Simulation summary

Formula	Symmetry	Case	Theory	Result
MgPb₃Se₂Te₂	R3m	-	DFT-HSE06	calculated band-gap energy 0.87 eV
BiZnBaH	P3m1	-	MACE-MPA-0 (machine-learned potential)	atomic volume 25.2 Å3/atom
Sn₃TiSe₈	P2/m	uniaxial strain ∥ [100]: +2.4%	r2SCAN+D3(BJ)	lowest zone-centre optic mode frequency (negative when imaginary) -85.18 cm⁻¹
GaAlZn₃CdNa₂S₈	P1	-	DFT-PBEsol	hole effective mass mh* harmonically averaged over directions 0.600 m0; isotropic shear modulus μ (Hill approximation) 19.20 GPa; polycrystalline Young's modulus (Hill) 51.85 GPa; VRH Poisson's ratio 0.350; longitudinal acoustic velocity (polycrystalline average) 4.959 km/s
Fr2NbOF5	I4mm	-	r2SCAN+rVV10	atomic volume 21.9 Å3/atom
Sn₆Si₃Ge	R3m	-	DFT-r2SCAN	lowest zone-centre optic mode frequency (negative when imaginary) 32.22 cm⁻¹
GaAgSiSe₄	I-4	-	r2SCAN+SOC	atomic volume 24.8 Å3/atom
WRh2	Immm	-	DFT-HSE06	lowest zone-centre optic mode frequency (negative when imaginary) 117.4 cm⁻¹